First-principles data

r2SCAN+U run on iron monoxide in C2/c (remark: not an altermagnet) finished: spin polarisation of a current along its best direction = 0.00 %, largest altermagnetic splitting = 0.00 eV, mean altermagnetic splitting = 0.000 eV
r²SCAN run on BiRuO4 in P21 (remark: not an altermagnet) finished: spin polarisation of a current along its best direction = 0.00 %, largest altermagnetic splitting = 0.00 eV, mean altermagnetic splitting = 0.000 eV